First-principles data

According to r2SCAN+U, Ba3 Cr2 O8 in C2, no. 5 has a density of 5.24 g/cm³. Experiment gives Ba3 Cr2 O8 (hexagonal, R-3m) a density of 5.25 g/cm³ (298 K).
At the r2SCAN+rVV10 level, Au1 Sb1 Se4 Tl2 in I4̄2m, no. 121 shows a formation energy from the elements of -0.2 eV atom⁻¹.
According to r2SCAN+rVV10, CaBiO2Br in P21/m has a cell volume per atom of 21 Å3/atom.
According to an optimally tuned hybrid (PBE-based), double perovskite Cs₂NaScF₆ has a tuned percentage of short-range HF exchange of 42.6 % and a ⟨r²⟩ − ⟨r⟩² of the Wannier function used for tuning of 1.14 Å².
According to PBE linear response, Co2 S3 Se1 in Pm, no. 6 (transition: Curie) has a θ_CW (linear response) of 425 K and a magnon bandwidth from linear-response theory of 355 meV.
According to r2SCANh, Ba3Hf2GeO9 in P-3m1 has a cell volume per atom of 13 Å3/atom.
According to r²SCAN, Cr2 F12 K4 Sc1 in I4₁md, no. 109 has a net magnetic moment μ of 0.0 μ_B/atom.
At the r2SCANh level, As1 Ge1 Na1 O5 in C2/c, no. 15 shows a formation energy from the elements of -1.7 eV atom⁻¹.
According to diffusion Monte Carlo on cohesion (with LDA's fixed nodes), Cs3InH6 in C2/m has a DMC atomization energy per atom of 2.08 eV atom⁻¹.
According to PBE, Li1 Np1 O6 Sr2 in P2₁/c, no. 14 has a cell volume per atom of 14 Å3/atom.
At the r²SCAN level, AgCaO2 in C2/m shows a calculated energy band gap of 0.7 eV.
According to r2SCANh, N1 O1 Se2 Tb3 in C2/m, no. 12 (remark: 4f moments left out) has a net magnetic moment μ of 0.0 μ_B/atom.
According to PBE, Ir1 Pd1 Sc2 in Fm3̄m, no. 225 has a cell volume per atom of 17 Å3/atom.
According to r2SCAN+U, Co2 O4 V1 in I4₁/amd, no. 141 has a formation energy from the elements of -1.8 eV atom⁻¹.
According to vdW-DF-cx, I2 Pb4 S3 in R3̄m, no. 166 has a net magnetic moment μ of 0.0 μ_B/atom.
At the r²SCAN level, MnCo2H3 in Cmmm shows a calculated energy band gap of 0.0 eV.
According to r²SCAN, Gd1 H3 in Fm3̄m, no. 225 has a formation energy from the elements of -0.6 eV atom⁻¹.
At the r²SCAN level, Ga4 Ni3 Rh1 in R3, no. 146 shows a net magnetic moment μ of 0.0 μ_B/atom.
At the r2SCAN+U level, Al1 Be1 Mn1 O4 in P2₁/c, no. 14 shows a net magnetic moment μ of 0.0 μ_B/atom.
At the PBE level, Cs2 Sn4 Sr1 in I4/mcm, no. 140 shows a cell volume per atom of 43 Å3/atom.
According to diffusion Monte Carlo on cohesion (with LDA's fixed nodes), BeSeO4 in I-4 has a DMC atomization energy per atom of 4.29 eV atom⁻¹.
At the r2SCAN+rVV10 level, Br1 H1 O1 Rb2 in P2₁/m, no. 11 shows a density of 3.49 g/cm³, a decomposition energy (negative if stable) of 9 meV atom⁻¹ and a cohesive energy per atom of 3.32 eV atom⁻¹.
According to r2SCAN+rVV10, Ba1 Cr1 Sb1 in P4/nmm, no. 129 has a density of 5.73 g/cm³, a decomposition energy (negative if stable) of 110 meV atom⁻¹, a cohesive energy per atom of 3.63 eV atom⁻¹ and a DOS(E_F) of 0.04 per eV per atom.
According to spin-polarised G₀W₀@HSE06, Cr1 H1 O2 Sr1 in P4/mmm, no. 123 has a separation between the conduction band edge and the lowest unoccupied d level in G₀W₀ starting from HSE06 of 0.00 eV.